At the PBE level, a neutral Sn-on-Mn antisite in ilmenite-type MnSnO3 (R-3) (40-atom cell) shows an average outward displacement of the defect's nearest neighbors of 0.111 Å and a greatest distance moved by any host atom of 0.194 Å. At the PBE level, neutral Nb on the Cr site in cubic Laves phase NbCr2 (periodic cell with 24 atoms) shows an average outward displacement of the defect's nearest neighbors of 0.081 Å and a greatest distance moved by any host atom of 0.081 Å. At the PBEsol level, neutral Hf on the W site in HfWO4 (P4/mmm, No. 123) (periodic cell with 24 atoms) shows an average outward displacement of the defect's nearest neighbors of 0.034 Å and a greatest distance moved by any host atom of 0.045 Å. According to PBE, a neutral Sb-on-As antisite in Ga2AlAsSb2 (Imm2) (30-atom cell) has an average outward displacement of the defect's nearest neighbors of 0.146 Å and a greatest distance moved by any host atom of 0.162 Å. At the r2SCAN level, a neutral O vacancy (site 4 of 4) in Mg3Zn5O8 (Imm2) (32-atom cell) shows an average outward displacement of the defect's nearest neighbors of -0.124 Å and a greatest distance moved by any host atom of 0.324 Å. At the LDA level, the neutral Bi vacancy in BiYO2Te (I4mm, No. 107) (periodic cell with 25 atoms) shows an average outward displacement of the defect's nearest neighbors of 0.206 Å and a greatest distance moved by any host atom of 0.207 Å. At the PBEsol level, the neutral Ti vacancy in TaNbTiN3 (P3, No. 143) (periodic cell with 36 atoms) shows an average outward displacement of the defect's nearest neighbors of 0.080 Å and a greatest distance moved by any host atom of 0.128 Å. According to r2SCAN+D3(BJ), neutral Sn on the Se site (next to 3 Pt) in SnPtS2Se2 (P3m1, No. 156) (periodic cell with 24 atoms) has an average outward displacement of the defect's nearest neighbors of -0.024 Å and a greatest distance moved by any host atom of 0.170 Å. At the PBEsol level, the neutral Ta vacancy (next to 4 Nb and 4 Ta) in ordered Ta0.75Nb0.25 (Fm-3m, No. 225) (periodic cell with 32 atoms) shows an average outward displacement of the defect's nearest neighbors of -0.154 Å and a greatest distance moved by any host atom of 0.159 Å. At the PBEsol level, neutral Be on the As site in K2Be2AsP (P-6m2, No. 187) (periodic cell with 24 atoms) shows an average outward displacement of the defect's nearest neighbors of 0.015 Å and a greatest distance moved by any host atom of 0.015 Å. At the PBEsol level, neutral Zr on the vanadium site in VZr (Pm-3m, No. 221) (periodic cell with 32 atoms) shows an average outward displacement of the defect's nearest neighbors of 0.080 Å and a greatest distance moved by any host atom of 0.080 Å. At the LDA level, a neutral O vacancy (site 4 of 4) in MgZn3O4 (P3m1) (32-atom cell) shows an average outward displacement of the defect's nearest neighbors of -0.188 Å and a greatest distance moved by any host atom of 0.300 Å. According to r2SCAN, neutral Nb on the Al site in Cr3Si-type triniobium aluminide (periodic cell with 32 atoms) has an average outward displacement of the defect's nearest neighbors of 0.024 Å and a greatest distance moved by any host atom of 0.034 Å. At the PBE level, neutral Ni on the Co site in Co3NiSi8 (Pm-3m, No. 221) (periodic cell with 24 atoms) shows an average outward displacement of the defect's nearest neighbors of 0.027 Å and a greatest distance moved by any host atom of 0.027 Å. According to PBEsol, neutral P on the As site (next to 1 Al and 3 In) in In3Al2PAs4 (Cm, No. 8) (periodic cell with 30 atoms) has an average outward displacement of the defect's nearest neighbors of -0.064 Å and a greatest distance moved by any host atom of 0.072 Å. According to r2SCAN, neutral In on the Al site in ZnAlInSe4 (I-4, No. 82) (periodic cell with 35 atoms) has an average outward displacement of the defect's nearest neighbors of 0.186 Å and a greatest distance moved by any host atom of 0.187 Å.